The (010) surface plane of Fr4RbBr5 (francium rubidium bromide) in Immm (10.9 Å film) was studied in DFT (r2SCAN), where its specific surface energy equals 0.09 J/m^2.
A (100)-oriented film of Ag5Al3 intermetallic (about 9 Å thick ({103} on the underlying tetragonal axes), with Pd for the outermost Ag) was studied in rMS-RPBEl, where its work function equals 4.35 eV.